Calculated properties

## one Mo adatom on H/Si(100)-(2×1) with H–Si–Si–H dimers
r2SCAN+rVV10 results
remark: this method missed its lab check on barriers; the search for paths was incomplete; the adatom is metastable, as it's lower once it enters or rearranges the surface; it may sink or react before it hops; a saddle lies slightly off the traced path; it lies within the top layers, so is no ordinary adatom; assumes that the spin changes freely along the path
lowest-barrier direction's hop activation energy: 1.106 eV

## a single Cu adatom on two layers of pseudomorphic Pt on Ir(111)
DFT (PBEsol) results
remark: not checked against measurements; the added element's arrangement is assumed
lowest-barrier direction's hop activation energy: 0.161 eV

## single Cu adatom on the Ru(0001) surface alloy with 25 at.% Ge in the outermost layer
RPBE results
remark: not checked against measurements; the added element's arrangement is assumed
lowest-barrier direction's hop activation energy: 0.258 eV

## single Ru adatom on the Cu(100) surface alloy with 25 at.% Ag in the outermost layer
DFT (PBEsol) results
remark: not checked against measurements; the adatom is metastable, as it's lower once it enters or rearranges the surface; the added element's arrangement is assumed
lowest-barrier direction's hop activation energy: 0.794 eV
exchange diffusion barrier with a surface atom: 0.318 eV

## single Mo adatom on the Ta(110) surface alloy with 25 at.% Pt in the outermost layer
RPBE results
remark: not checked against measurements; the added element's arrangement is assumed
lowest-barrier direction's hop activation energy: 1.322 eV
exchange diffusion barrier with a surface atom: 1.118 eV

## single Ru adatom on the Co(0001) surface alloy with 25 at.% Ir in the outermost layer
r2SCAN+rVV10 results
remark: not checked against measurements; the added element's arrangement is assumed
lowest-barrier direction's hop activation energy: 0.405 eV

## Ru adatom on Rh(100)
DFT (PBEsol) results
remark: the same calculation in r2SCAN+rVV10 missed its lab check on barriers; functionals disagree on its spin
lowest-barrier direction's hop activation energy: 1.097 eV
exchange diffusion barrier with a surface atom: 1.091 eV

## a single Os adatom on monolayer MoS2
HSE06//r2SCAN+rVV10 results
remark: the same calculation in r2SCAN+rVV10 missed its lab check on barriers
lowest-barrier direction's hop activation energy: 1.380 eV